First-principles data

[HSE06] triclinic Ag2BeSiS4 in P1: volume per atom = 19.3 Å3/atom
[SevenNet-l3i5 (machine-learned potential)] CoNiV2P4 in P-3m1: bulk modulus = 196 GPa
[HSE06+D3] trigonal ZrSe2O6 in P-3m1 (remark: doubtful: it relaxed to a cell whose proportions differ from the given one's by over 8%): calculated minimum direct band gap = 5.612 eV, hole effective mass (harmonic mean over directions) = 2.012 m_e
[r2SCAN] zinc-blende CdSe in F-43m (remark: without LO-TO splitting): top zone-centre optical mode = 164 cm⁻¹ [lab value: zone-centre TO phonon = 169 cm⁻¹ (zincblende, 300 K)]
[PET-MAD-S 1.6+D3(BJ) (machine-learned potential)] orthorhombic Au2NaAs in Cmcm (remark: without LO-TO splitting): top zone-centre optical mode = 245 cm⁻¹
[MACE-MPA-0+D3(BJ) (machine-learned potential)] Bi4O3Te3 in R3m: formation energy per atom = -0.64 eV/atom
[TASK] triclinic C7H6IN3O4S2 in P1: calculated band gap = 3.90 eV
[PET-OMat-S (machine-learned potential)] Pb3SnCd2Te6 in P3m1 (remark: without LO-TO splitting): top zone-centre optical mode = 123 cm⁻¹
[RPA@r²SCAN] tetragonal Hg2PdNi in P4/mmm: formation energy per atom = -0.03 eV/atom
[r2SCAN] tetragonal GaCr in P4/nmm: second-order elastic constant C13 = 137.7 GPa, second-order elastic constant C33 = 200.8 GPa, second-order elastic constant C44 = 124.4 GPa, Voigt-Reuss-Hill Poisson ratio ν_VRH = 0.279, isotropic aggregate V_P = 6.077 km/s, transverse sound velocity v_t of the polycrystalline aggregate = 3.363 km/s
[MACE-MPA-0 (machine-learned potential)] Ni4CuIn in F-43m: lowest Γ-point phonon frequency excluding acoustic modes (imaginary reported as negative) = 60.22 cm⁻¹
[optB86b-vdW] monoclinic Sn3Pd7 in C2/m, +3% biaxial strain parallel to (001), zero out-of-plane strain: density of electronic states g(E) within roughly 0.2 eV on either side of the Fermi level = 0.439 states/eV per atom
[GW (G0W0@r²SCAN)] triclinic C6H2B2Cl2Se4 in P-1, at p = 2 GPa: calculated band gap = 4.51 eV
[LC-ωPBE] rhombohedral CaS2C2O6H6 in R-3, fixed CaS2C2O6F6 cell: calculated band gap = 11.56 eV
[HSE06] tetragonal MoLaO4 in I41/amd, fixed GdMoO4 cell: largest local spin magnetic moment μ_spin = 0.425 μ_B
[PET-OMat-S (machine-learned potential)] trigonal Al6Cu2CoPt in P3m1: volume per atom = 15.0 Å3/atom
[SCAN+rVV10] DySH in P-6m2: formation energy per atom = -1.76 eV/atom
[PBEsol] rhombohedral RhCoCl6 in R-3: volume per atom = 19.3 Å3/atom
[r2SCAN] monoclinic CdAsP in C2, at p = 2 GPa: longest Cd bond length in the first coordination shell = 2.932 angstrom, relative volume variation = -3.854 %
[PBEsol+DMFT] LaMn2Sn2N in Cmmm, on the lattice of LaMn2Ge2N: highest long-lived on-site d-electron moment in the paramagnetic (PM) phase = 2.265 μ_B, largest instantaneous d-shell magnetic moment = 2.764 μ_B
[LDA] beta-CuCNS in P63mc: formation energy per atom = 0.10 eV/atom
[LDA] Ti5SSe8Te in P3m1: density of electronic states g(E) within roughly 0.4 eV on either side of the Fermi level = 0.424 states/eV per atom
[HSE06] tetragonal SnNi3Pt4 in I4/mmm, ↑↓↑↓ spin stacking of (100) planes: density of electronic states g(E) within roughly 0.4 eV on either side of the Fermi level = 0.389 states/eV per atom, largest local spin magnetic moment μ_spin = 1.307 μ_B
[LDA (VWN)] cubic Ni3Ru in Pm-3m, fixed RuPd3 cell: net magnetic moment μ = 1.01 μB per atom
[PET-OMat-S (machine-learned potential)] PdNi3 in I4/mmm: VRH shear modulus G = 77.16 GPa, Hill Young's modulus E_H = 203.6 GPa, second-order elastic constant C11 = 250.8 GPa, second-order elastic constant C12 = 157.4 GPa, second-order elastic constant C13 = 154.4 GPa, second-order elastic constant C33 = 255.2 GPa
[rVV10] C10H24P2O4 in C2/m: volume per atom = 9.3 Å3/atom
[MS0] monoclinic CuAg4Co3 in P2/m: net magnetic moment μ = 0.76 μB per atom
[PBEsol] hexagonal CrZr6Sb2 in P-62m, [1-100] axis strained uniaxially by -1%: volume per atom = 20.7 Å3/atom
[r2SCAN] monoclinic ordered La4PtSeTe0.5S1.5 in C2/m, -1.5% (100) biaxial strain: unit cell dimension a = 15.00 angstrom, lattice constant b = 8.343 angstrom, lattice constant c = 8.509 angstrom, D_calc = 7.097 g/cm³, mean NN distance = 2.929 angstrom, minimum first-shell coordination distance d_min of Se = 2.980 angstrom
[PET-OMat-S (machine-learned potential)] monoclinic Hg2PdK2Cl8 in C2/m: formation energy per atom = -1.20 eV/atom
[r2SCAN] LiAgPbSe2 in P2/c: electron effective mass = 0.34 m_e
[r2SCAN] trigonal W2NbSe2Te4 in P3m1: density of electronic states g(E) within roughly 0.2 eV on either side of the Fermi level = 0.445 states/eV per atom